Computed values

At the r2SCAN+U level, CsIn2NpBr6 (R3) shows a width of the fully spin-polarized energy window below the VBM of 0.21 eV and a CBM offset between the two spin channels of 0.58 eV.
At the r2SCAN level, MgPdAgGe (F-43m) shows a Pd 4d contribution to N(E_F) in states per eV per Pd atom of 0.19, an Ag 4d contribution to N(E_F) in states per eV per Ag atom of 0.048, a Ge 4s contribution to N(E_F) in states per eV per Ge atom of 0.070 and a Ge 4p contribution to N(E_F) in states per eV per Ge atom of 0.48.